We ran a mean-field microkinetic model on rev-vdW-DF2 (worse than guessing on published processes) on thermal ALD of TiSi2 on Si-terminated C54-TiSi2(111) from TiBr4, then SiH3Cl (doses: 10 Pa for 2 s then 100 Pa for 10 s, with 5 s purges) (remark: this model missed its lab check; depends on steps whose barriers are unknown; some by-products' volatility is assumed; saturation is unsure, as dense layers rebuild the surface; self-limited growth) and found that its net Si loading per cycle at T = 300 °C is 0.76 atoms/nm², its net Ti loading per cycle at T = 300 °C is 0.38 atoms/nm², its net Si loading per cycle at T = 400 °C is 4.7 atoms/nm² and its net Ti loading per cycle at T = 400 °C is 2.3 atoms/nm². We ran a mean-field microkinetic model on r2SCAN+rVV10//rev-vdW-DF2 (worse than guessing on published processes) on the TaSi2 film grown by thermal ALD from sequential TaCl5 and Si2H6 exposures, in that order, on Si-terminated TaSi2(10-12) (doses: 10 Pa for 2 s then 100 Pa for 10 s, with 5 s purges) (remark: this model missed its lab check; some by-products' volatility is assumed; saturation is unsure, as dense layers rebuild the surface; no growth of TaSi2; that may be false, as this functional puts deposition too far uphill) and found that its net Si loading per cycle at T = 100 °C is 0.00 atoms/nm², its net Ta loading per cycle at T = 100 °C is 0.00 atoms/nm², its net Si loading per cycle at T = 200 °C is 0.00 atoms/nm², its net Ta loading per cycle at T = 200 °C is 0.00 atoms/nm², its net Si loading per cycle at T = 300 °C is 0.16 atoms/nm² and its net Ta loading per cycle at T = 300 °C is 0.082 atoms/nm². We ran a mean-field microkinetic model on optB88-vdW//rev-vdW-DF2 (worse than guessing on published processes) on thermally activated (plasma-free) ALD of WSi2 on tetragonal WSi2(112) with Si termination, exposures in the order WCl6, SiHCl3, H2 (doses: 10 Pa for 2 s then 100 Pa for 10 s then 100 Pa for 10 s, with 5 s purges) (remark: this model missed its lab check; some by-products' volatility is assumed; saturation is unsure, as dense layers rebuild the surface; no growth of WSi2; that may be false, as this functional puts deposition too far uphill) and found that its net Si loading per cycle at T = 300 °C is -0.011 atoms/nm², its net W loading per cycle at T = 300 °C is 0.00 atoms/nm², its net Si loading per cycle at T = 400 °C is -0.17 atoms/nm² and its net W loading per cycle at T = 400 °C is -0.083 atoms/nm².